- amorphous SiO2 surface with an OH density of 4.1 nm⁻², (benzene)(1,3-cyclohexadiene)ruthenium adsorbed on a full inhibitor layer of acetic acid (bound by AcOH + OH* → C2H3O2* + H2O; 3.4 per nm²), 1.45 nm² periodic slab model: optB88-vdW//r2SCAN+rVV10 (remark: not checked against measurements; one patch of a glass that a learned potential made; the slab has a lower form) molecular adsorption energy, E(surface + molecule) − E(surface) − E(molecule) -0.96 eV